DFT-r2SCAN gives triclinic Be4Si11H21 [P-1, #2] a density ρ of 1.10 g/cm³, an energy relative to competing phases of 46 meV per atom and an atomization energy per atom of 3.20 eV per atom. r2SCAN+U gives monoclinic Ag4NiCo2MnO8 [P2/m, #10] a density ρ of 7.25 g/cm³ and an energy relative to competing phases of 12 meV per atom. DFT-r2SCAN predicts that cubic Tb3Al [Pm-3m, #221] has a density ρ of 7.77 g/cm³ and a D(EF) of 0.96 per eV per atom. rev-vdW-DF2 gives rhombohedral PdPtSe2 [R3m, #160] a density ρ of 9.69 g/cm³ and a D(EF) of 0.57 per eV per atom. DFT-r2SCAN predicts that hexagonal PdBe2 [P6_3/mmc, #194] has a density ρ of 6.91 g/cm³, an energy relative to competing phases of 34 meV per atom, an atomization energy per atom of 4.31 eV per atom and a D(EF) of 0.27 per eV per atom. In experiments on Cu3VS4 (P-43m), the density is 3.86 g/cm³ (sulvanite). DFT-r2SCAN gives sulvanite (Cu3VS4) a density ρ of 3.95 g/cm³, an energy relative to competing phases of -122 meV per atom and an atomization energy per atom of 4.24 eV per atom. Experimentally, SnSe (Pnma) has a density of 6.179 g/cm³ and a cohesive energy of 619 kJ/mol (heats of formation). r2SCAN+rVV10 gives tetragonal tin selenide [P4_12_12, #92] a density ρ of 6.14 g/cm³, an energy relative to competing phases of 13 meV per atom and an atomization energy per atom of 3.55 eV per atom. Experiment gives W3Si (Pm-3n) a density of 16.2 g/cm³ (X-ray). DFT-r2SCAN predicts that A15 W3Si [Pm-3n] has a density ρ of 16.22 g/cm³, an energy relative to competing phases of 64 meV per atom, an atomization energy per atom of 7.20 eV per atom and a D(EF) of 0.38 per eV per atom.